## La2Pd6Al, (10-10) film, about 10 Å thick (on the ordered crystal's own axes), with Lu for the outermost La
DFT-HSE06 results
remark: doubtful
work function: 3.60 eV

## ordered Zr3Mo1.5W0.5 (Amm2)
DFT-PBEsol results
remark: doubtful: it relaxed to a cell whose proportions differ from the given one's by over 8%
energy of formation: 0.07 eV per atom

## LiBa2CuP2 (P-6m2), (11-20) facet, 10.7 Å film
WC results
remark: doubtful: it includes the strain energy of another functional's geometry
surface energy: 0.89 J/m²

## wolframite-type ZnMoO4, (110) facet, 10.8 Å film
revTPSS results
electron affinity: 5.39 eV

## ordered Mg1.5Cd0.5SnO3 (Pm), copper at the tin position (4-fold site), 1 in 4
AM05+U results
net spin moment of the cell: 1 μB
largest spin moment on one atom: 0.566 μB

## CaGa4O7 (C2/c), ruthenium at the gallium position (site 2 of 2), 1 in 16
DFT (LDA) results
remark: doubtful: differences from other cells or methods may come from unequal k-meshes, smearings or other settings
largest spin moment on one atom: 0.694 μB

## Cu2HgSnS2Te2 (C2), zinc at the copper position, 1 in 8
DFT (LDA) results
remark: doubtful: it includes the strain energy of another functional's geometry
substitution energy: -0.22 eV

## AuCu3-type YTl3, neutral yttrium vacancy, 32-atom cell
DFT-PBEsol results
density of states within about 0.4 eV of the Fermi level: 0.532 states/eV per atom